With r²SCAN+rVV10, we obtain for cubic KZnF₃(100)/rock-salt MgO(100) a work of separation of 2.00 J/m², a shortest distance across of 1.98 Å and an interface dipole of 0.362 eV.

With r²SCAN+rVV10, we obtain for antifluorite K₂Te(111)/zircon-type ZrSiO₄(100) a work of separation of 0.343 J/m², a shortest distance across of 2.57 Å and an interface dipole of -1.58 eV.

Calculations on monoclinic HfSe₃(001)/orthorhombic AlGaN₂(100) [wurtzite (11-20)] with r²SCAN+rVV10 yield a work of separation of 0.384 J/m², a shortest distance across of 2.88 Å and an interface dipole of -0.704 eV.

With r²SCAN+rVV10, we obtain for P42/mnm MgF2(101) on Pnma AlO2H(100) a work of separation of 1.78 J/m², a shortest distance across of 1.99 Å and an interface dipole of 0.0429 eV.

With r²SCAN+rVV10, we obtain for cubic AgCl(100)/kesterite Cu₂ZnSnS₄(001), lattice match 2 a work of separation of 0.724 J/m² and a shortest distance across of 2.40 Å.

With r²SCAN+rVV10, we obtain for Pnma Pt2Ge3(100) on P42/nmc HfO2(101) (remark: this method failed a lab check: work of separation) a work of separation of 1.00 J/m².

Calculations on Fm-3m MgO(100) on I-42d ZnSnAs2(100) with r²SCAN+rVV10 yield a work of separation of 0.570 J/m², a shortest distance across of 2.15 Å and an interface dipole of -1.14 eV.

With r²SCAN+rVV10, we obtain for cubic KCl(100)/cubic BeS(100) a work of separation of 0.537 J/m², a shortest distance across of 2.01 Å and an interface dipole of -0.553 eV.

Calculations on orthorhombic GeF₂(101)/rhombohedral Al₂O₃(01-12) with r²SCAN+rVV10 yield a work of separation of 1.45 J/m², a shortest distance across of 1.76 Å and an interface dipole of -0.600 eV.

With r²SCAN+rVV10, we obtain for hexagonal BeO(11-20)/rhombohedral RbLaSe₂(10-14) a work of separation of 0.435 J/m², a shortest distance across of 2.47 Å and an interface dipole of 0.287 eV.

Calculations on cubic CaO(100)/X₁-La₂SiO₅(100) with r²SCAN+rVV10 yield a work of separation of 0.811 J/m², a shortest distance across of 2.40 Å and an interface dipole of -0.196 eV.

Calculations on cubic ZrN(100)/orthorhombic V₃B₄(110) with r²SCAN+rVV10 yield a work of separation of 2.61 J/m², a shortest distance across of 1.60 Å and a contact potential of -2.70 eV.

Calculations on rhombohedral Ti₅Al₂C₃(0001)/rock-salt MgO(100) with r²SCAN+rVV10 (remark: this method failed a lab check: work of separation) yield a work of separation of 0.876 J/m².

Calculations on a Cr(110)/HfO₂(101) (tetragonal zirconia type) stack with r²SCAN+rVV10 (remark: this method failed a lab check: a work of adhesion's change between two substrates) yield a work of separation of 2.03 J/m², a work of adhesion (at most twice the metal's surface energy) of 2.03 J/m² and a contact angle of 111 degrees.

With r²SCAN+rVV10, we obtain for Fm-3m SrCl2(111) on Pnma LaBO3(100) a work of separation of 0.882 J/m², a shortest distance across of 2.73 Å and an interface dipole of 1.98 eV.

Calculations on Fd-3m Si(111) on P63/mmc Al5C3N(0001), fit 2 with r²SCAN+rVV10 yield a work of separation of 1.24 J/m², a shortest distance across of 2.04 Å and an interface dipole of 1.52 eV.